Relaxed structures from a DFT study of the gas-phase silylation NiCl2 + Si2Cl6 → Ni(SiCl3)Cl + SiCl4

They can include metastable forms and fragments. Learned potentials proposed many of the starting structures.

A free molecule (4 Cl, 1 Ni and 1 Si atoms, singlet), relaxed in ωB97X-D3(BJ):
6
pbc="F F F"
Ni 0.2 -0.553 1.399
Cl 0.007 1.155 2.522
Cl -1.838 0.406 -1.418
Si -0.056 0.086 -0.54
Cl 0.31 -2.028 -0.293
Cl 1.377 0.933 -1.669

A free molecule (4 Cl, 1 Ni and 1 Si atoms, triplet), relaxed in ωB97X-D3(BJ):
6
pbc="F F F"
Ni 0.634 -0.376 1.26
Cl 1.512 0.008 3.142
Cl -2.301 0.809 -0.91
Si -0.327 0.407 -0.643
Cl -0.163 -1.773 -0.498
Cl 0.644 0.924 -2.351

The reactants' complex (8 Cl, 1 Ni and 2 Si atoms, triplet), relaxed in ωB97X-D3(BJ):
11
pbc="F F F"
Ni 1.272 1.223 1.433
Cl -0.697 2.024 0.886
Cl 3.149 1.255 2.446
Cl -1.152 1.523 -2.396
Si -0.08 0.087 -1.49
Cl 0.355 -1.306 -2.904
Cl 1.808 0.748 -0.895
Si -1.029 -1.038 0.314
Cl -2.887 -0.528 0.881
Cl 0.335 -0.976 1.891
Cl -1.074 -3.012 -0.165
